* Ta6Fe7 mu phase: r2SCAN net moment 0.00 μB per atom
* monoclinic Ag2In2TeSe3 (C2): HSE06 calculated band gap 0.93 eV
* monoclinic LiBiI4 (P2/m): r²SCAN+D4 (remark: without LO-TO splitting) top optical phonon 218 cm⁻¹
* tetragonal Zr3SiO8 (100) (I-42m): r2SCAN surface energy 1.50 J/m²
* rhombohedral Fe4Co3Sn (R-3m): r2SCAN net moment 2.17 μB per atom
* orthorhombic Li2Pd2H3 (110) (Cmmm): r2SCAN surface energy 0.96 J/m²
* tetragonal PbNi2V2O8 (I4_1cd): r²SCAN+U shear modulus 53 GPa, Young's modulus 134 GPa
* tetragonal CaSn4Te5 (101) (P4/mmm): r²SCAN+rVV10 surface energy 0.39 J/m²
* cubic LiTcGa2 (Fm-3m): r2SCAN net moment 0.00 μB per atom
* orthorhombic LiBa3Ta2O5(BO3)2F (Amm2): r²SCAN, of the electrons alone, at long wavelengths birefringence 0.067, refractive index 1.893
* tetragonal ZnIn2GeN4 (I-42m): r2SCAN shear modulus 72 GPa, Young's modulus 187 GPa
* orthorhombic ordered Ga0.2Al0.8P (Cmc2_1), temperature: 300, grain: 20, mass of: Ga, mass: 27.0: Boltzmann equation in r²SCAN+rVV10, with Ga's mass set to 27 mean lattice thermal conductivity in grains of 20 nm at 300 K by the Boltzmann equation in r2SCAN, with one element's mass changed 11.64 W/(m K)
* Ag3Sc2V3O12 (Ia-3d): r2SCAN volume 12.8 Å³ per atom
* orthorhombic V2O5 (Pmmn): r²SCAN+rVV10 density 3.50 g/cm³, energy above competing phases 13 meV/atom, cohesive energy 5.92 eV/atom [experimental value: density = 3.357 g/cm³, cohesive energy = 3802 kJ/mol, or 5.629 eV per atom (orthorhombic, atomization energy at 0 K)]
* cubic Hg2TeI2 (P2_13): r²SCAN+rVV10 density 6.62 g/cm³, energy above competing phases 55 meV/atom, cohesive energy 1.63 eV/atom
* monoclinic Tb4Ga2O9 (P2_1/c): r2SCAN volume 14.2 Å³ per atom